{"formula": "Ti3SiC2", "sg": "P63/mmc", "case": "H migration by the interstitial mechanism, at the highest saddle for diffusion within the (001) plane, H next to 2 Si and 1 Ti", "xc": "r2SCAN", "q_Bader(H) [e]": -0.61, "QTAIM atomic basin volume of H [Å^3]": 5.3}